Simulation summary

formula & space group & method & result \\
\hline
Ca3GeO & Pnma & r2SCAN & ρ$_{calc}$ 3.32 g/cm3; E$_{compound}$ − E$_{competing}$ phases -21 meV atom⁻¹; E$_{coh}$ 4.34 eV atom⁻¹ \\
tetragonal Ge$_{2}$O$_{6}$Sn & P4$_{2}$/mnm & r2SCAN & ρ$_{calc}$ 6.49 g/cm3; E$_{coh}$ 4.88 eV atom⁻¹ \\